Computed values

Within LAK on r2SCAN geometries, an O atom (bonded to 1 In, 1 Ga and 2 Zn; 2.83 Å from the defect) at an O vacancy (charge +2; the missing O was bonded to 1 In, 2 Ga and 1 Zn; nearest metals Ga at 1.9 Å, Ga at 2.0 Å, Zn at 2.1 Å, In at 2.5 Å and Zn at 3.7 Å) in low-density amorphous structure of InGaZnO4 at 5.24 grams per cubic centimetre (remark: such values missed their lab check; a learned potential made the glass; includes a lasting rearrangement of the glass) is found to have a ¹⁷O quadrupolar coupling constant C_Q of -3.56 MHz.